Relaxed structures from a DFT study of cleavage through a sheet of Cd on Ru sites in the (0001) plane of Ru (P63/mmc); 3.95 Cd per nm² or 1 per 4 primitive cells of the plane, neutral cell, cut between atomic planes 2.13 Å apart

They can include metastable forms, forms that only their symmetry keeps from distorting, and reference structures, such as a clean host or a free molecule. Many lattices were held, and may come from another functional. Learned potentials proposed many of the starting structures, and made any amorphous part.

A slab (1 Cd and 31 Ru atoms), relaxed in r2SCAN with the first 8 atoms held:
32
Lattice="5.4084 0 0 2.7042 4.6838 0 0 0 27.4" pbc="T T F"
Ru 1.353 0.78 12.641
Ru 4.057 0.78 12.641
Ru 2.705 3.121 12.641
Ru 5.409 3.121 12.641
Ru 2.705 1.56 14.771
Ru 5.409 1.56 14.771
Ru 4.057 3.902 14.771
Ru 6.761 3.902 14.771
Ru 2.699 1.56 6.332
Ru 5.409 1.56 6.332
Ru 4.053 3.9 6.336
Ru 6.758 3.897 6.332
Ru 1.35 0.774 8.372
Ru 4.054 0.778 8.387
Ru 2.705 3.122 8.371
Ru 5.403 3.122 8.372
Ru 2.701 1.561 10.512
Ru 5.41 1.561 10.512
Ru 4.055 3.901 10.522
Ru 6.76 3.899 10.512
Ru 1.354 0.776 16.89
Ru 4.056 0.779 16.902
Ru 2.711 3.125 16.894
Ru 5.407 3.124 16.89
Ru 2.731 1.547 19.007
Ru 5.38 1.544 18.998
Ru 4.063 3.905 19.038
Ru 6.763 3.931 19.007
Ru 1.319 0.783 21.058
Ru 2.73 3.136 21.066
Ru 5.395 3.09 21.058
Cd 4.021 0.759 21.796

A periodic cell of the crystal with a sheet of the guest (CdRu31), relaxed in r2SCAN:
{"group": "P-6m2", "cell": {"a": 5.408, "c": 17.136}, "sites": [["Cd", "1c", "1/3", "2/3", 0], ["Ru", "1d", "1/3", "2/3", 0.5], ["Ru", "2g", 0, 0, 0.1238], ["Ru", "2g", 0, 0, 0.3754], ["Ru", "2h", "1/3", "2/3", 0.2512], ["Ru", "3j", 0.3328, 0.1664, 0], ["Ru", "3k", 0.3329, 0.1665, 0.5], ["Ru", "6n", 0.0004, 0.5002, 0.3761], ["Ru", "6n", 0.3306, 0.1653, 0.2525], ["Ru", "6n", 0.503, 0.0059, 0.1311]]}
